{"compound": "Ga₂Al₃As₂Sb₃", "space_group": "R3m", "system": "(11-20) surface, 8.4 Å thick film", "method": "r²SCAN", "ionization potential [eV]": 5.13}
{"compound": "InSiO₃", "space_group": "P-31m", "system": "(11-20) surface, 4.8 Å thick film", "method": "HSE06", "ionization potential [eV]": 8.03}
{"compound": "SrHgO2", "system": "(11-20) film, about 12 Å thick", "method": "optB88-vdW", "ionization potential [eV]": 4.07}
{"compound": "trigonal Te", "space_group": "P3121", "system": "(0001) surface, 11.9 Å film", "method": "HSEsol", "ionization potential [eV]": 5.50, "measured": "Te (P3121): ionisation energy = 4.9 eV (photoemission threshold)"}
{"compound": "InGa4PSb4", "space_group": "R3m", "system": "(11-20) surface, 8.6 Å film", "method": "PBEsol", "ionization potential [eV]": 4.67}
{"compound": "Li₂UBr₆", "space_group": "P-31c", "system": "nanosheet, 1L nanosheet", "method": "HISS", "remark": "not the ground state", "ionization potential [eV]": 8.64}
{"compound": "InGa₃Al₂P₆", "space_group": "C2", "system": "(100) surface, 11.7 Å thick film", "method": "PBEsol+D3(BJ)", "ionization potential [eV]": 5.41}
{"compound": "KTlO₂", "space_group": "R-3m", "system": "(11-20) surface, 3.4 Å thick film", "method": "mBEEF", "ionization potential [eV]": 4.81}
{"compound": "MnNi2S6", "space_group": "C2/m", "system": "sheet, 2 layers", "method": "HSE06", "ionization potential [eV]": 5.99}
{"compound": "ordered SnS₀.₅Se₁.₅", "space_group": "R-3m", "system": "nanosheet, 1L nanosheet", "method": "HSEsol", "remark": "doubtful: this k-mesh is coarse for a metal", "ionization potential [eV]": 6.71}
{"compound": "ordered Ga₀.₅Al₀.₅P", "space_group": "P2/m", "system": "(001) surface, 19.4 Å thick film", "method": "HISS", "ionization potential [eV]": 5.35}
{"compound": "ordered Si₁.₅Ge₀.₅C", "space_group": "Pmn2₁", "system": "(100) surface, 7.8 Å thick film", "method": "r²SCAN", "ionization potential [eV]": 5.09}
{"compound": "CsInBr₂", "space_group": "C2/c", "system": "(001) surface, 16.7 Å thick film", "method": "r²SCAN", "ionization potential [eV]": 4.57}
{"compound": "ordered PbS₀.₇₅Se₀.₂₅", "space_group": "Pmmn", "system": "(100) surface, 10.5 Å thick film", "method": "MGGAC", "ionization potential [eV]": 4.52}
{"compound": "Ca₂MnI₆", "system": "Co_Mn defect in a sheet, 1 out of 4", "method": "HSE06", "ionization potential [eV]": 7.09}
{"compound": "PtTeSe₄", "space_group": "C2/m", "system": "nanosheet, 2-layer", "method": "r2SCAN+D3(BJ)", "ionization potential [eV]": 5.12}
{"compound": "CaLa₂HfO₆", "space_group": "P2₁/c", "system": "(010) surface, 6.0 Å thick film", "method": "HISS+SOC", "ionization potential [eV]": 6.46}
{"compound": "Na₃Ca₂TaO₆", "space_group": "Fddd", "system": "(001) surface, 9.8 Å thick film", "method": "HSEsol", "ionization potential [eV]": 4.68}
{"compound": "ScTiTaO₆", "space_group": "P4₂nm", "system": "(100) surface, 9.4 Å thick film", "method": "PBEsol", "ionization potential [eV]": 7.72}
{"compound": "GeSi₂", "space_group": "Pmna", "system": "(001) surface, slab thickness 11.0 Å, H-passivated", "method": "LAK", "ionization potential [eV]": 4.87}
{"compound": "GaAl₃PSb₃", "space_group": "R3m", "system": "(11-20) surface, 10.6 Å thick film", "method": "r²SCAN", "ionization potential [eV]": 5.14}
{"compound": "RbIO₃", "space_group": "Pmn2₁", "system": "(110) surface, 10.9 Å thick film", "method": "HISS+SOC", "ionization potential [eV]": 6.97}
{"compound": "K2Mg2Si2O7", "space_group": "P-31m", "system": "(10-10) surface, 13.2 Å film", "method": "sX-LDA", "ionization potential [eV]": 5.29}
{"compound": "MgZn₂N₂", "space_group": "P-3m1", "system": "(10-11) surface, 12.8 Å thick film", "method": "HSE06", "ionization potential [eV]": 4.25}